Computed values

G₀W₀@r2SCAN gives Mo2SbS2 (space group P21/m) a G0W0 electron lifetime at 2 eV of 5.8 fs, an inelastic mean free path (IMFP) of 2 eV electrons from G₀W₀ of 1.2 nm, an inelastic mean free path (IMFP) of 5 eV electrons from G₀W₀ of 0.9 nm, a G0W0 hole lifetime at 2 eV of 7.0 fs and a G0W0 hole inelastic mean free path at 2 eV of 1.5 nm. G₀W₀@r2SCAN predicts that Sr2Pd3In (space group R-3m) has a G0W0 electron lifetime at 2 eV of 7.1 fs, an inelastic mean free path (IMFP) of 2 eV electrons from G₀W₀ of 2.5 nm, an inelastic mean free path (IMFP) of 5 eV electrons from G₀W₀ of 0.9 nm, a G0W0 hole lifetime at 2 eV of 15.1 fs and a G0W0 hole inelastic mean free path at 2 eV of 2.9 nm. G₀W₀@r2SCAN gives LuCu₄Al₈ (space group I4/mmm) a G0W0 electron lifetime at 2 eV of 10.8 fs, an inelastic mean free path (IMFP) of 2 eV electrons from G₀W₀ of 8.0 nm, an inelastic mean free path (IMFP) of 5 eV electrons from G₀W₀ of 1.4 nm, a G0W0 hole lifetime at 2 eV of 15.9 fs and a G0W0 hole inelastic mean free path at 2 eV of 8.9 nm. G₀W₀@r2SCAN predicts that LiLu₂Te₃ (space group C2/m) (start: r²SCAN) has a G0W0 electron lifetime at 2 eV of 3.2 fs, an inelastic mean free path (IMFP) of 2 eV electrons from G₀W₀ of 0.8 nm and an inelastic mean free path (IMFP) of 5 eV electrons from G₀W₀ of 0.61 nm. G₀W₀@r2SCAN gives NbPd₂ (space group Immm) a G0W0 electron lifetime at 2 eV of 6.2 fs, an inelastic mean free path (IMFP) of 2 eV electrons from G₀W₀ of 2.4 nm, an inelastic mean free path (IMFP) of 5 eV electrons from G₀W₀ of 1.5 nm, a G0W0 hole lifetime at 2 eV of 8.8 fs and a G0W0 hole inelastic mean free path at 2 eV of 2.3 nm. G₀W₀@r2SCAN gives ZrCuSn (space group Pnma) a G0W0 electron lifetime at 2 eV of 5.4 fs, an inelastic mean free path (IMFP) of 2 eV electrons from G₀W₀ of 1.6 nm, an inelastic mean free path (IMFP) of 5 eV electrons from G₀W₀ of 0.58 nm, a G0W0 hole lifetime at 2 eV of 7.4 fs and a G0W0 hole inelastic mean free path at 2 eV of 2.6 nm. G₀W₀@r2SCAN gives Y2GeS (space group R-3m) a G0W0 electron lifetime at 2 eV of 8.8 fs, an inelastic mean free path (IMFP) of 2 eV electrons from G₀W₀ of 6.4 nm, an inelastic mean free path (IMFP) of 5 eV electrons from G₀W₀ of 1.0 nm, a G0W0 hole lifetime at 2 eV of 2.3 fs and a G0W0 hole inelastic mean free path at 2 eV of 0.6 nm. G₀W₀@r2SCAN predicts that Sc4HfN5 (space group R-3m) (start: r²SCAN) has a G0W0 electron lifetime at 2 eV of 5.9 fs, an inelastic mean free path (IMFP) of 2 eV electrons from G₀W₀ of 4.5 nm and an inelastic mean free path (IMFP) of 5 eV electrons from G₀W₀ of 0.8 nm.